Simulation summary

transition-state theory on optB88-vdW//r2SCAN+rVV10 (no better than guessing on published processes) gives the initial uptake of bis(cyclopentadienyl)ruthenium after the inhibitor butanal (100 Pa; a full layer wherever it stays) on bare (100) face of TiN vs. amorphous SiO2 with 4.1 OH per nm² (precursor pressure at the surface 10 Pa) (remark: r2SCAN+rVV10 missed its lab check on sticking probabilities; first steps on ideal surfaces, not a film's selectivity; one patch of a glass that a learned potential made; the limits are for a further step that takes 1 s or no time; the slab has a lower form; this approach missed its lab check on selectivity; uptake on TiN(100) is rough) a lower limit of log10 of the uptake rate on TiN(100) over that on SiO2 (150 °C) of -33.7, a lower limit of log10 of the uptake rate on TiN(100) over that on SiO2 (250 °C) of -30.5, a lower limit of log10 of the uptake rate on TiN(100) over that on SiO2 (350 °C) of -28.2, a upper limit of log10 of the uptake rate on TiN(100) over that on SiO2 (150 °C) of -22.0, a upper limit of log10 of the uptake rate on TiN(100) over that on SiO2 (250 °C) of -18.6 and a upper limit of log10 of the uptake rate on TiN(100) over that on SiO2 (350 °C) of -16.2.